Calculated properties

formula, symmetry, system, functional, remark, result
ordered GaSe0.75S0.25, "C2/m, monoclinic", "atomically thin sheet, 1L nanosheet", rVV10, doubtful, mh* (harmonic average over directions) 2.715 m0
FePdSb4, "P21/c, monoclinic", -, WC, -, "near-Fermi-level density of states (DOS, window half-width ≈ 0.4 eV) 0.644 states/eV per atom"
Ir3Cu4Al3, P2/m, -, SOGGA, -, "near-Fermi-level density of states (DOS, window half-width ≈ 0.2 eV) 0.483 states/eV per atom"
Au5Ag5Sn2, C2/m, "Cd substituting for Au (next to 7 Ag, 3 Au and 2 Sn), 1 in 15", r²SCAN, -, "near-Fermi-level density of states (DOS, window half-width ≈ 0.4 eV) 0.265 states/eV per atom"
Hf3Zr2TaN6, "P3m1, trigonal", "N-site P (site 1 of 6), x_P = 4.17%", HSE12, -, "near-Fermi-level density of states (DOS, window half-width ≈ 0.4 eV) 0.207 states/eV per atom"
Ta5Ru(100) surface, "C2/m, monoclinic", slab thickness = 19.4 Å, MACE-MPA-0 (machine-learned potential), -, specific surface energy 2.9 J m⁻²
tetragonal barium peroxide, -, "O-site Be, 1-in-32 replacement", r²SCAN+rVV10, -, substitutional energy 3.1 eV
HgP2, Pna21, "(100) surface, 4.9 Å film", HISS, doubtful: it includes the strain energy of another functional's geometry, specific surface energy 0.4 J m⁻²
CoVO4, C2/m, "(001) surface, 5.9 Å film", HSE, -, magnetic moment 0.3 μB/atom
stannite-type Cu2HgGeS4, -, "Hg-site Ti, 1-in-5 replacement", HSE, doubtful: it includes the strain energy of another functional's geometry, substitutional energy -1.3 eV
Rh3Ga(100) surface, "Pmmn, orthorhombic", slab thickness = 8.7 Å, HSE, -, calculated band gap 0.0 eV
Zr4TiIn3(100) surface, "I4/mmm, tetragonal", slab thickness = 4.3 Å, LDA, -, work function Φ 4.0 eV
Ni6BSi2, "P31m, trigonal", -, GGA-PBEsol, -, "near-Fermi-level density of states (DOS, window half-width ≈ 0.4 eV) 0.489 states/eV per atom"
ordered Sn0.25Ge0.75(110) surface, "Imm2, orthorhombic", 11.9 Å layer with hydrogen surface passivation, GGA-PBEsol, -, calculated minimum vertical band gap 0.462 eV
Ba2AlTe4, P21/m, "I substituting for Te (site 1 of 3), 1 in 16", LDA, doubtful: it includes the strain energy of another functional's geometry, substitutional energy -0.5 eV
Cr2B (dichromium boride), -, "(010) surface slab, around 7 angstroms thick, outermost chromium swapped out for iron", GGA-PBEsol, -, magnetic moment 0.1 μB/atom
TiNbMo2, "Fm-3m, cubic", "neutral vacancy on the Mo sublattice, 32-atom supercell, referenced to the pure elements", r²SCAN, -, defect formation enthalpy ΔHf 2.5 eV
ordered SnSi1.5Ge1.5C, "C2, monoclinic", -, HISS+SOC, -, calculated largest energy gap near the Fermi level 0.780 eV; calculated HOMO-LUMO gap 0.780 eV
BaHf2O5, "C2/m, monoclinic", "Ba-site Ca (12-fold site), 1-in-6 replacement", DD-r²SCANH, -, calculated largest energy gap near the Fermi level 6.215 eV; calculated HOMO-LUMO gap 6.215 eV
Heusler TmPd2Sn, -, "Sn-site Sb, 1-in-8 replacement", MACE-MPA-0 (machine-learned potential), -, substitutional energy 0.0 eV
MgY2Rh3, P-3m1, "(10-10) surface, 4.0 Å film", HISS, -, calculated band gap 0.0 eV
CoNi(10-11) surface, "R-3m, rhombohedral", slab thickness = 8.5 Å, GGA-PBEsol, -, "near-Fermi-level density of states (DOS, window half-width ≈ 0.2 eV) 1.203 states/eV per atom; spin polarization near the Fermi level -73.24 %; largest local spin magnetic moment μ_spin 1.796 μ_B"
MgPdF6, "R-3, rhombohedral", "Mg-site Na, 1-in-4 replacement", r²SCAN+rVV10, -, net spin magnetic moment per cell 1 μ_B; largest local spin magnetic moment μ_spin 0.124 μ_B
Zr2MoRh, "Fm-3m, cubic", -, r²SCAN, -, "near-Fermi-level density of states (DOS, window half-width ≈ 0.2 eV) 0.756 states/eV per atom; Fermi velocity averaged over the Fermi surface 4.132 10⁵ m/s"
Sr2MnO3F(100) surface, "P4/nmm, tetragonal", slab thickness = 9.5 Å, optB88-vdW, not the ground state, magnetic moment 0.6 μB/atom
Rb4GaI5(100) surface, "I4, tetragonal", slab thickness = 16.9 Å, SG4, -, calculated minimum vertical band gap 3.205 eV
Ca2SCl2, "R-3m, rhombohedral", -, GW (G₀W₀@r²SCAN), -, calculated largest energy gap near the Fermi level 6.391 eV; calculated HOMO-LUMO gap 6.391 eV
MoPd2, "I4/mmm, tetragonal", "Pd-site In, 1-in-18 replacement", r²SCAN, -, a 2.744 Å; c-axis lattice parameter 12.05 Å; mean dopant-site bond length (CN = 12) 2.818 Å; per-atom volume change ΔV/V0 1.303 %
Tl2PtCl6 (thallium hexachloroplatinate), "Fm-3m, cubic", "(111) slab, slab thickness = 22.4 Å", HSE12s, -, calculated band gap 3.2 eV
TaVWSi6(010) surface, "Fmm2, orthorhombic", slab thickness = 15.8 Å, r²SCAN, -, work function Φ 4.3 eV
KNa2VSe4, -, "(100) surface slab, roughly 11 angstroms thick, using the ordered phase's crystallographic axes", GGA-PBEsol, -, electron affinity 4.6 eV
Mn4C, "Pm-3m, cubic", -, HSE, -, "near-Fermi-level density of states (DOS, window half-width ≈ 0.4 eV) 0.520 states/eV per atom; spin polarization near the Fermi level -55.09 %; largest local spin magnetic moment μ_spin 4.250 μ_B"